| compound | symmetry | system | functional | remark | result |
|---|---|---|---|---|---|
| monoclinic Ti3Pt2Ni | P21/m, no. 11 | - | DFT (PBEsol) | - | calculated band gap 0.00 eV |
| Pd2CrTe4 | C2/m | spins up-up-down-down | OFR2 | - | net moment 0.00 μB/atom |
| CaBiSeS | R3m | - | DFT-LDA | - | density of states within about 0.2 eV of the Fermi level 0.571 states/eV per atom; mean Fermi velocity 4.271 10⁵ m/s |
| Heusler VNi2Al | - | - | DFT (PBEsol) | - | volume 11.8 Å³/atom |
| hexagonal WMo2Se6 | P-6m2, no. 187 | +3% biaxial strain in the (0001) plane | GFN1-xTB (tight binding) | doubtful: it relaxed to a cell whose proportions differ from the given one's by over 8% | volume 21.1 Å³/atom |
| tetragonal UAg2Si2 | P4/nmm, no. 129 | - | mBEEF | doubtful: it includes the strain energy of another functional's geometry | energy of formation 0.20 eV/atom |
| orthorhombic Mo3Ru3AgAl | Pmm2, no. 25 | +3% shear strain between [010] and [001] | WC | - | calculated band gap 0.00 eV |
| cubic Pt3Al | Pm-3m, no. 221 | - | r2SCAN meta-GGA | - | volume 14.7 Å³/atom |